First-principles data

r2SCAN+rVV10 gives the reaction [C2H6N]* + Mo(cht)(CO)3 → [C2H6N]Mo(cht)(CO)2* + CO (Mo(cht)(CO)3 = tricarbonyl(cycloheptatriene)molybdenum) at a full inhibitor layer of bis(dimethylamino)dimethylsilane (bound by SiMe2(NMe2)2 → SiC4H12N* + C2H6N*; 1.1 per nm²), less one molecule per cell, on TiN (100), bare (1.78 nm² supercell) (remark: a spectator ligand has slipped on or left its metal; an unconfirmed saddle; other bonds change too) a reacting Mo-N distance at the transition state of 2.17 Å and a reacting Mo-C distance at the transition state of 2.81 Å. r2SCAN+rVV10 predicts that the reaction [C5H4N]* + Mo(cht)(CO)3 → [C5H4N]Mo(cht)(CO)2* + CO (Mo(cht)(CO)3 = tricarbonyl(cycloheptatriene)molybdenum) at a full inhibitor layer of pyridine (bound by pyridine → C5H4N* + ½ H2; 4.7 per nm²) on bare tungsten(110) (1.48 nm² supercell) (remark: a spectator ligand has slipped on or left its metal; an unconfirmed saddle) has a reacting Mo-N distance at the transition state of 2.64 Å and a reacting Mo-C distance at the transition state of 3.39 Å.